monoclinic hafnium oxide, Mg-S pair (MgHf–SO), charge state 0, at the O site coordinated by 3 Hf at 2.04–2.14 Å
functional: r²SCAN
atoms-in-molecules (AIM) charge of one oxygen atom 3.8 Å from the defect's center: -1.29 e
atoms-in-molecules (AIM) charge of one oxygen atom 4.7 Å from the defect's center: -1.34 e

IGZO (InGaZnO₄) (P2/m, no. 10), Hf-O pair (Hf_In–Oᵢ), cation-ordered structure, In site coordinated by 6 O, average distance 2.19 Å, total magnetic moment 0 μB for q = +1 and 1 μB for q = 0, metastable configuration for q = +1
functional: HSE06
remark: a lower electronic state was found; one charge is never the lowest (negative U); from an extrapolated curve; such barriers missed their lab check, and real ones can be far lower
Marcus-theory energy barrier to electron capture, initial charge +1: 0.48 eV
Marcus barrier for hole capture in charge state 0: 0.02 eV

clean anatase TiO₂(101), Mg atom (bonded to 2 C, and to 2 O of the surface) of intact adsorbed MgCp2, adsorption density 0.86 nm⁻²
functional: HSE06 ΔSCF on r2SCAN+rVV10 geometries
remark: its lab check passed, but had no case like this; partly dissociated, with a bond stretched by over 18%; its calibration, in a metal, may not carry over
BE(Mg 2p3/2) relative to E_vac of the surface prior to adsorption (single-line experimental calibration): 55.82 eV

F/Si(100)-(2×1) with F-Si-Si-F dimers, etch step (*Si)2(*SiF)SiF + H2O(g) → (*Si)2SiF(OH) + *SiHF (H2O breaking the Si-Si dimer bond), computational cell spanning 1.18 nm² in the surface plane
functional: transition-state theory on HSE06-D3(BJ)//r2SCAN+rVV10
remark: r2SCAN+rVV10 missed its lab check on barriers
base-10 logarithm of the first-order rate constant in s⁻¹ for reaction of the adsorbed reactant at 25 °C: -7.2
base-10 logarithm of the first-order rate constant in s⁻¹ for reaction of the adsorbed reactant at 250 °C: 1.1
base-10 logarithm of the first-order rate constant in s⁻¹ for reaction of the adsorbed reactant at 600 °C: 5.5

bixbyite indium oxide (Ia3̄, no. 206), Mg-Ti pair (MgIn–TiIn), charge +1, spin 1/2, on the In site with 6 O at a mean 2.18 Å and the In site with 6 O at a mean 2.19 Å, about C1 symmetry, nucleus: O with 1 Ti at 1.93 Å, 1 In at 2.36 Å and 1 Mg at 2.48 Å, with the most spin
functional: PBEsol on HSE06 geometries
remark: a lower, rearranged state exists
¹⁷O A_iso: -34.0 MHz
anisotropic part b of the ¹⁷O hyperfine interaction (A∥ = a_iso + 2b): -76.0 MHz
¹⁷O quadrupole coupling constant: -7.18 MHz
atomic spin population (Voronoi partitioning): 0.507 electrons

(0001)-oriented LaF₃ surface, reaction La(CF3COO)* + F* + CF3COOH(g) → La(CF3COO)2* + HF(g) at a top La atom (originally bonded to 9 F), simulation cell with a 1.33 nm² cross-section parallel to the surface
functional: HSE06-D3(BJ)//r2SCAN+rVV10
remark: not checked against measurements
ligand uptake energy (negative = exothermic): -0.36 eV

the reaction Ni(iPr-dad)2* → Ni(iPr-dad)* + iPr-dad* on Ni/Si-terminated NiSi(111) precovered with 3.9 I per nm², 1.54 nm² cell, iPr-dad: 1,4-diisopropyl-1,4-diazabutadiene
functional: harmonic transition-state theory on RPBE//rev-vdW-DF2
remark: a lower path may have been missed; may be too fast, as any rise to the separated fragments isn't counted; the reactant is unbound in this method, so this means little
log10 of the forward rate constant in s⁻¹ at 200 °C: 0.3
log10 of the forward rate constant in s⁻¹ at 300 °C: 2.4
log10 of the forward rate constant in s⁻¹ at 400 °C: 3.9

reaction cyclo[C(CHCH₂)CCCHCH]* → cyclo[C(CHCH)CCCHCH]* + H* on Al-terminated NiAl(100)
functional: harmonic transition-state theory on RPBE//rev-vdW-DF2
log10 of the forward rate constant in s⁻¹ at 200 °C: 9.2
log10 of the forward rate constant in s⁻¹ at 300 °C: 10.0
log10 of the forward rate constant in s⁻¹ at 400 °C: 10.5
log10(k_rev/s⁻¹) at 300 °C, per site at unit coverages: 4.8

zircon-type ZrSiO₄, substitutional Ta impurity at the Zr site (TaZr)
functional: DD-RSH-CAM
remark: the carriers may be the host's own; a charge may not be stable; this method missed its lab check
lowest stable defect charge state: -1 e

gas-phase protonolysis MoO₂I₂ + HN(CH₃)₂ → MoO₂(N(CH₃)₂)I + HI
functional: ωB97M-V//ωB97X-D3(BJ)
Eckart-barrier tunneling enhancement factor at the highest saddle point at 100 °C: 1.3
Eckart-barrier tunneling enhancement factor at the highest saddle point at 200 °C: 1.2
Eckart-barrier tunneling enhancement factor at the highest saddle point at 300 °C: 1.1
Eckart-barrier tunneling enhancement factor at the highest saddle point at 400 °C: 1.1

SiH2CH3 adsorbed on Si-terminated Mo3Si(110) precovered with 3.7 PF3 per nm², 1.35 nm² cell
functional: r2SCAN+rVV10//rev-vdW-DF2
remark: the same calculation in rev-vdW-DF2 missed its lab check on clean surfaces; the layer rearranges into a higher form than its reference, and a lower one may exist
formation energy E_f with respect to gaseous CH₄, SiH₄ and H₂: -0.75 eV
E_ads − E_ads(clean surface), positive if weaker: 0.45 eV

amorphous In-Ga-Zn oxide (In:Ga:Zn = 3:2:1), Ga atom (bonded to 4 O; 3.43 Å from the defect) at interstitial H (charge +1; as a hydroxyl; nearest metals In at 2.4 Å, In at 2.6 Å, Ga at 3.0 Å, In at 3.1 Å and In at 3.3 Å)
functional: HSE06 on r2SCAN geometries
remark: such values missed their lab check; a learned potential made the glass
nuclear quadrupole coupling constant C_Q of ⁷¹Ga: 10.8 MHz

a-InGaZnO (In:Ga:Zn = 1:3:2), O atom (bonded to 2 In, 1 Ga and 1 Zn; 3.53 Å from the defect) at an O vacancy (charge +2; the missing O was bonded to 2 In and 1 Ga; nearest metals In at 2.2 Å, Ga at 2.8 Å, In at 3.0 Å, Zn at 3.2 Å and Ga at 3.3 Å)
functional: r²SCAN
remark: not checked against measurements; a learned potential made the glass; without the cell's charged background, about 0.2 eV higher per unit of positive charge; with the core hole its sign may differ
initial-state O 1s binding energy relative to the average for oxygen in the defect-free film: 0.04 eV
initial-state oxygen 1s core-electron binding energy minus that of the same atom without the defect: -0.06 eV

polar orthorhombic (Pca21) Hf₀.₇₅Zr₀.₂₅O₂ with Ca on 3.12% of the cation sites and compensating vacancies on 1.56% of the O sites, zero stress, single Hf₂₃Zr₈CaO₆₃ SQS, homogeneous polarization switching via the tetragonal phase
functional: PBEsol
remark: the same calculation in r2SCAN+rVV10 missed its lab check; real films switch at far lower fields
intrinsic coercive field from max. dE/dP along the path, forward switching: 12.1 MV/cm
Ec,int from the path's maximum slope, backward direction: 10.7 MV/cm

uncovered GaAs (110) crystal face, etch step SOCl2(g) → Cl (on 1 Ga) + SOCl (on 1 As) (SOCl2 breaking its S-Cl bond), computational cell spanning 1.35 nm² in the surface plane
functional: r2SCAN+rVV10
remark: so low a frequency is only rough
lower limit of the transition-state imaginary vibrational frequency: 38 cm-1

amorphous hydrogenated silicon carbonitride (a-SiCN:H) containing 21 at.% hydrogen (Si₄₆N₃₂C₂₆H₂₈ model), reaction Si-H + H2 → Si-H + H2 of one molecule with one Si-H bond, one 1.46 Å Si–H bond chosen for a low-energy product, attacked Si bonded to 1 H + 2 N + 1 C, leaving H bonded to 1 Si
functional: r2SCAN+rVV10
remark: the glass is a bond-switching model; this glass's gap and easiest reactions may be those of defects
zero-point contribution to the precursor-state energy (referenced to the gas-phase molecule and pristine glass): 0.03 eV

the gas-phase oxygen transfer Ir(CH2CHCH2)(CO)2 + N2O → IrO(CH2CHCH2)(CO)2 + N2
functional: ωB97M-V//ωB97X-D3(BJ)
remark: this method missed its lab check on activation energies; a far lower saddle may exist
ΔHTS (298 K, singlet, step 1 of 2, vs. separated reactants): 177.6 kJ/mol

C_Si at the coincidence-site-lattice interface between Si-terminated NiSi₂(111) and Ti-terminated TiN(111), one solute per 0.88 nm² of interface, lattice-matched at 7:12 surface cells with a 10.9° twist, mismatch strain of -2.8% and -2.8% taken up by TiN
functional: PBEsol
remark: not checked against measurements; an idealized interface, with no sites tried inside the TiN
segregation energy from its most stable form, off the lattice sites beside an empty Si site, in bulk NiSi2 (negative if bound) (most stable site): -2.21 eV

isolated Si atom on TiN(111) capped with a complete layer of F on the lattice sites of the next N layer
functional: rev-vdW-DF2
remark: not checked against measurements; a lower site was missed; the adatom is metastable, as it's lower once it enters or rearranges the surface; functionals disagree on its spin; an idealized termination
energy of adsorption from the free atom (negative for stable adsorption): -0.422 eV

hydroxyl-covered hexagonal La₂O₃(0001) bearing 10.0 OH groups per square nanometer, surface O atom (bonded to H and 2 La; accepting an H bond from O, donating an H bond to Cl; level with the adsorbate-free surface's top heavy atom) beside reacted SiHCl3 (split into Cl2HSi (on O) and Cl (on La)), adsorption density 0.83 nm⁻²
functional: PBEsol ΔSCF on r2SCAN+rVV10 geometries
remark: its lab check passed, but had no case like this; one of several forms of this termination; the surface is metastable, as it has a lower form; other products may be lower; a little less sure, as it converged slowly
BE(O 1s) relative to E_vac of the surface prior to adsorption (single-line experimental calibration): 534.58 eV

ruthenium (Ru) (P6₃/mmc, no. 194), (0001) cleavage with Ge replacing Ru atoms at the fracture plane, 1 Ge per 4 primitive in-plane unit cells (planar density 3.95 × 10¹⁴ cm⁻²), electrically neutral cell, fracture plane between layers initially 2.13 Å apart
functional: r²SCAN
remark: r2SCAN probably overstates the clean faces' magnetism
unrelaxed cleavage energy at full separation: 4.844 J/m2

dissociation of adsorbed HCOOH into adsorbed CHOH and O on Mo(321) with 1.2 preadsorbed ethylbenzene molecules per nm², 1.67 nm² cell, PhEt: ethylbenzene
functional: harmonic transition-state theory on optB88-vdW//rev-vdW-DF2
remark: the same calculation in rev-vdW-DF2 missed its lab check on clean surfaces' barriers
log10 of the forward rate constant in s⁻¹ at 200 °C: 9.9
log10 of the forward rate constant in s⁻¹ at 300 °C: 10.4
log10 of the forward rate constant in s⁻¹ at 400 °C: 10.8
log10(k_rev/s⁻¹) at 300 °C, per site at unit coverages: -0.7

Cu(P(CH3)3) adsorbed on Al/Cu-terminated η2-CuAl(001) (axes b < c < a)
functional: rev-vdW-DF2
remark: this method missed its lab check
energy of formation from Cu(s), CH₄(g), PH₃(g) and H₂(g): 0.20 eV

aqueous conversion of [ZnBr2(H2O)2] (tetrahedral, singlet) to [ZnBr2(H2O)3] (trigonal bipyramidal, singlet), stoichiometry completed with H₂O(l)
functional: ωB97M-V/SMD//B3LYP-D4 with 12 explicit outer waters and a learned potential's vibrations
remark: not checked against measurements; unsure by about 10 kJ/mol; a structure keeps a stray imaginary mode
standard free energy change ΔG° at 25 °C: 15.0 kJ/mol